Computed values

* Pd4AuSn (space group No. 12): r²SCAN+SOC atomic volume 16.1 A^3/atom
* MoN2 (space group No. 187): M11 calculated band gap Eg 5.20 eV
* Tl2H2I3Br (space group No. 42), +1% equibiaxial strain in (001): HSE atomic volume 34.8 A^3/atom
* ThCr2Si2-type SrCo2Si2: RPA@r²SCAN formation enthalpy -0.42 eV/atom
* ordered SrAs0.25P2.75 (space group No. 1): GGA-PBEsol (remark: without LO-TO splitting) highest optical phonon frequency at Γ 468 1/cm
* Zr2TiPt3GeSi2 (space group No. 44): r²SCAN direction-averaged hole mass mh (harmonic mean) 0.507 mₑ, highest phonon frequency at q = 0 for the cell used in the calculation 336.8 1/cm, mixing energy relative to Ti3Pt3GeSi2 and Zr3Pt3GeSi2 in the Imm2 structure 8.981 meV/atom
* Ba4CuZn (space group P4/mmm): r²SCAN atomic volume 42.2 A^3/atom
* LuScTe (space group No. 129): MACE-MPA-0 (machine-learned potential) (remark: without LO-TO splitting) highest optical phonon frequency at Γ 230 1/cm
* Ra2SrS3 (space group No. 71): HSE atomic volume 33.1 A^3/atom
* In3GaAl2P6 (space group P3m1): GGA-PBEsol (remark: without LO-TO splitting) highest optical phonon frequency at Γ 445 1/cm
* HgYAuGa (space group No. 216): r²SCAN lowest Γ-point phonon frequency excluding acoustic modes (imaginary reported as negative) 80.24 1/cm
* In3P2As (space group No. 156): PET-OMAD-S (machine-learned potential) atomic volume 26.3 A^3/atom
* Mg2Sn2GeO8 (space group No. 5): r²SCAN+D3(BJ)-ATM (remark: doubtful: it includes the strain energy of another functional's geometry) formation enthalpy -2.17 eV/atom
* Cd4Hg2STe5 (space group No. 156), -1% equibiaxial strain in (0001): GGA-PBEsol atomic volume 32.3 A^3/atom
* Cr3Al (space group Fm-3m): r²SCAN+rVV10 (remark: doubtful) atomic volume 13.4 A^3/atom
* PdAl2 (space group No. 225), +4.5% shear, axes [110] and [001]: HSE12 calculated band gap Eg 0.00 eV
* CsInS2 (space group No. 140): PET-OMAD-S (machine-learned potential) B0 22 GPa
* CaMg2Zn3 (space group P4/mmm): GGA-PBEsol B0 48 GPa
* TaRh (space group No. 123): LDA near-Fermi-level density of states (DOS, window half-width ≈ 0.2 eV) 0.715 states/eV per atom, mean Fermi velocity ⟨vF⟩ 6.544 10⁵ m/s
* LiAgAl2S4 (space group No. 82): vdW-DF-cx atomic volume 20.6 A^3/atom
* La2Ga2AlAs5 (space group No. 119): r²SCAN formation enthalpy -0.65 eV/atom
* CsRbH2S2 (space group No. 6): AFQMC E_coh 2.990 eV/atom
* ZnRh2In (space group Fm-3m): MACE-MPA-0 (machine-learned potential) formation enthalpy -0.44 eV/atom
* BaAg2Br8 (space group No. 97), -1% strain applied along the [110] axis: GGA-PBEsol (remark: without LO-TO splitting) highest optical phonon frequency at Γ 218 1/cm